First-principles data

formula  space group  method  colour CIELAB (L*)  colour CIELAB (a*)  colour CIELAB (b*)  colour CIELAB (C*)
michenerite (PdBiTe)  -  r2SCAN+rVV10  79  1  -6  6
Ba5YS6  C2/m  r2SCAN+rVV10  40  -2  -9  10
InTi₄MgC₂  P6̄m2  r²SCAN  75  -4  8  9
Al₄Cu₄La₃  I4̄3m  r²SCAN  80  0.00  2  2